Calculations on a Ga atom (bonded to 5 O; 2.66 Å from the defect) at interstitial H (charge -1; as a hydroxyl; nearest metals Ga at 2.4 Å, In at 2.4 Å, Ga at 2.5 Å, Zn at 2.6 Å and Ga at 2.7 Å) in a-In–Ga–Zn–O with cation ratio In:Ga:Zn = 1:4:1 with r2SCAN meta-GGA (remark: not checked against measurements; a learned potential made the glass; metals trap two of the electrons, and in HSE06 such forms are almost never as stable as charge +1; without the cell's charged background, about 0.2 eV higher per unit of positive charge; with the core hole its sign may differ) yield an initial-state Ga 1s core-level binding energy shift relative to the Ga average in the defect-free film of 0.07 eV and a defect-induced initial-state shift in the Ga 1s binding energy of the same atom of 0.14 eV.
Calculations on a Ga atom (bonded to 4 O; 3.84 Å from the defect) (the higher in shift of 2 such) at an O vacancy with one H 2.5 Å away (charge -1; as H on metal; the missing O was bonded to 2 Ga and 2 Zn; the metals nearest to the vacant site are Zn at 1.6 Å, Ga at 2.1 Å, Ga at 2.2 Å, Zn at 2.4 Å and Ga at 3.6 Å) in amorphous oxide of Ga and Zn in the atomic ratio 2:1 with r2SCAN meta-GGA (remark: not checked against measurements; a learned potential made the glass; metals trap two of the electrons; without the cell's charged background, about 0.2 eV higher per unit of positive charge; with the core hole its sign may differ) yield an initial-state Ga 1s core-level binding energy shift relative to the Ga average in the defect-free film of -0.01 eV and a defect-induced initial-state shift in the Ga 1s binding energy of the same atom of -0.43 eV.